DFT results

[HSE06] Mg₁₄CuAl intermetallic (space group No. 187), neutral Al antisite on the Mg site (next to 12 Mg), supercell of 48 atoms: density of states within about 0.4 eV of the Fermi level = 0.303 states/eV per atom
[HSE06] Zr3Cu4Si4 (space group C2/m), W substituting for Zr (12-fold site), 1 in 9: substitution energy = 3.00 eV